{"compound": "BaCoF₅", "space_group": "C2/m", "method": "r²SCAN+U", "nearest-neighbour bond length d(Co–F) [Å]": 1.83, "nearest-neighbour bond length d(Ba–F) [Å]": 2.75}
{"compound": "Ba₂AgInO₄", "space_group": "P4/mmm", "method": "r²SCAN", "V/N [Å3/atom]": 18.6}
{"compound": "ZrW₂B₄", "space_group": "Immm", "method": "r²SCAN", "V/N [Å3/atom]": 10.2}
{"compound": "Ba₃Zn₂Bi₂Sb₂", "space_group": "C2/m", "method": "r²SCAN+rVV10", "Fermi-level density of states g(EF) in the presence of SOC [per eV per atom]": 0.19}